Simulation summary

PET-OMAD-S (machine-learned potential) run on W3Ta (Pm-3n) finished: volume = 16.4 Å³ per atom
r2SCAN+rVV10 run on monoclinic Cd₄Hg₂Se₂TeS₃ (C2), at 2 GPa finished: volume = 26.8 Å³ per atom
r2SCAN meta-GGA run on orthorhombic ordered Sn₀.₁Ge₀.₃Si₀.₆ (Imm2), +3% biaxial strain in the (100) plane finished: volume = 23.2 Å³ per atom
SevenNet-l3i5 (machine-learned potential) run on monoclinic W₂VC₂Si (Cm) finished: volume = 11.5 Å³ per atom
DFT (PBEsol) run on tetragonal Ga₄Al₂Sb₃As₃ (P4̄m2) finished: volume = 25.7 Å³ per atom
DFT (PBEsol) run on trigonal In₃GaAl₂N₆ (P3m1), -1.2% biaxial strain in the (0001) plane finished: volume = 12.8 Å³ per atom
SevenNet-l3i5 (machine-learned potential) run on tetragonal K₂SCl₄ (I4/mmm) finished: volume = 30.5 Å³ per atom
HISS run on monoclinic CsK₂TlCl₄ (P2/m), +0.8% biaxial strain in the (001) plane finished: volume = 34.9 Å³ per atom
HSE06 hybrid DFT run on NaKSeO4 (I-4) finished: volume = 20.8 Å³ per atom
PET-OMat-S (machine-learned potential) run on trigonal TaV₂SiC₄ (P3m1) finished: volume = 12.0 Å³ per atom
SOGGA11 run on GaAlBAs3 (P3m1) finished: volume = 19.7 Å³ per atom
optB88-vdW run on GePTe3 (R-3) finished: volume = 30.0 Å³ per atom